## CuGaAl (No. 216)
r²SCAN results
intensity reflection coefficient at 450 nm: 68 %
intensity reflection coefficient at 550 nm: 41 %
intensity reflection coefficient at 633 nm: 41 %
intensity reflection coefficient at 650 nm: 44 %

## HfIr$_2$Pd (No. 123)
r²SCAN results
intensity reflection coefficient at 450 nm: 53 %
intensity reflection coefficient at 550 nm: 46 %
intensity reflection coefficient at 633 nm: 50 %
intensity reflection coefficient at 650 nm: 51 %

## ZrCuZn$_{11}$ (No. 12)
r²SCAN results
intensity reflection coefficient at 450 nm: 57 %
intensity reflection coefficient at 550 nm: 53 %
intensity reflection coefficient at 633 nm: 57 %
intensity reflection coefficient at 650 nm: 57 %

## YRhAl$_3$ (No. 62)
r²SCAN results
intensity reflection coefficient at 450 nm: 41 %
intensity reflection coefficient at 550 nm: 42 %
intensity reflection coefficient at 633 nm: 53 %
intensity reflection coefficient at 650 nm: 54 %

## HfRhAu$_2$ (No. 59)
r²SCAN results
intensity reflection coefficient at 450 nm: 53 %
intensity reflection coefficient at 550 nm: 46 %
intensity reflection coefficient at 633 nm: 48 %
intensity reflection coefficient at 650 nm: 48 %

## BaCaAu2In (I-4m2)
r²SCAN results
intensity reflection coefficient at 450 nm: 51 %
intensity reflection coefficient at 550 nm: 53 %
intensity reflection coefficient at 633 nm: 62 %
intensity reflection coefficient at 650 nm: 61 %

## La$_4$Sb$_3$O$_4$ (No. 38)
r²SCAN results
intensity reflection coefficient at 450 nm: 39 %
intensity reflection coefficient at 550 nm: 34 %
intensity reflection coefficient at 633 nm: 23 %
intensity reflection coefficient at 650 nm: 22 %

## Sc$_6$CuSb$_2$ (No. 189)
r²SCAN results
intensity reflection coefficient at 450 nm: 37 %
intensity reflection coefficient at 550 nm: 40 %
intensity reflection coefficient at 633 nm: 43 %
intensity reflection coefficient at 650 nm: 45 %

## HfZr$_3$N (No. 8)
r²SCAN results
intensity reflection coefficient at 450 nm: 54 %
intensity reflection coefficient at 550 nm: 55 %
intensity reflection coefficient at 633 nm: 55 %
intensity reflection coefficient at 650 nm: 56 %

## ZrMoFe4 (F-43m)
r²SCAN results
intensity reflection coefficient at 450 nm: 58 %
intensity reflection coefficient at 550 nm: 60 %
intensity reflection coefficient at 633 nm: 60 %
intensity reflection coefficient at 650 nm: 61 %

## LaPdAl (No. 57)
r²SCAN results
intensity reflection coefficient at 450 nm: 50 %
intensity reflection coefficient at 550 nm: 57 %
intensity reflection coefficient at 633 nm: 60 %
intensity reflection coefficient at 650 nm: 61 %

## Y$_4$Rh$_2$Pd (No. 122)
r²SCAN results
intensity reflection coefficient at 450 nm: 52 %
intensity reflection coefficient at 550 nm: 56 %
intensity reflection coefficient at 633 nm: 57 %
intensity reflection coefficient at 650 nm: 56 %

## CoNiPd (No. 107)
r²SCAN results
intensity reflection coefficient at 450 nm: 60 %
intensity reflection coefficient at 550 nm: 73 %
intensity reflection coefficient at 633 nm: 73 %
intensity reflection coefficient at 650 nm: 73 %

## SrNi12B6 (R-3m)
r²SCAN results
intensity reflection coefficient at 450 nm: 48 %
intensity reflection coefficient at 550 nm: 53 %
intensity reflection coefficient at 633 nm: 60 %
intensity reflection coefficient at 650 nm: 60 %

## La2Pd4Zn3Sn (P-4m2)
r²SCAN results
intensity reflection coefficient at 450 nm: 44 %
intensity reflection coefficient at 550 nm: 58 %
intensity reflection coefficient at 633 nm: 64 %
intensity reflection coefficient at 650 nm: 64 %

## Ti2TaC3 (Pnma)
r²SCAN results
intensity reflection coefficient at 450 nm: 44 %
intensity reflection coefficient at 550 nm: 39 %
intensity reflection coefficient at 633 nm: 35 %
intensity reflection coefficient at 650 nm: 34 %

## Sr$_2$MgCu$_3$As$_4$ (No. 115)
r²SCAN results
intensity reflection coefficient at 450 nm: 37 %
intensity reflection coefficient at 550 nm: 34 %
intensity reflection coefficient at 633 nm: 29 %
intensity reflection coefficient at 650 nm: 29 %

## SrPd6Bi4 (P-6m2)
r²SCAN results
intensity reflection coefficient at 450 nm: 44 %
intensity reflection coefficient at 550 nm: 48 %
intensity reflection coefficient at 633 nm: 57 %
intensity reflection coefficient at 650 nm: 59 %

## CaLaAuIn (No. 216)
r²SCAN results
intensity reflection coefficient at 450 nm: 58 %
intensity reflection coefficient at 550 nm: 62 %
intensity reflection coefficient at 633 nm: 60 %
intensity reflection coefficient at 650 nm: 59 %

## La$_8$RhCu$_2$ (No. 12)
r²SCAN results
intensity reflection coefficient at 450 nm: 56 %
intensity reflection coefficient at 550 nm: 64 %
intensity reflection coefficient at 633 nm: 65 %
intensity reflection coefficient at 650 nm: 65 %

## Ti$_4$Ru$_5$Zn (No. 123)
r²SCAN results
intensity reflection coefficient at 450 nm: 60 %
intensity reflection coefficient at 550 nm: 59 %
intensity reflection coefficient at 633 nm: 56 %
intensity reflection coefficient at 650 nm: 55 %

## V$_2$FeGa (No. 216)
r²SCAN results
intensity reflection coefficient at 450 nm: 50 %
intensity reflection coefficient at 550 nm: 53 %
intensity reflection coefficient at 633 nm: 56 %
intensity reflection coefficient at 650 nm: 56 %

## Cs$_2$RbZnF$_6$ (No. 225)
r²SCAN results
intensity reflection coefficient at 450 nm: 19 %
intensity reflection coefficient at 550 nm: 7 %
intensity reflection coefficient at 633 nm: 4 %
intensity reflection coefficient at 650 nm: 4 %

## Sc$_4$TcTl$_3$ (No. 123)
r²SCAN results
intensity reflection coefficient at 450 nm: 54 %
intensity reflection coefficient at 550 nm: 54 %
intensity reflection coefficient at 633 nm: 52 %
intensity reflection coefficient at 650 nm: 52 %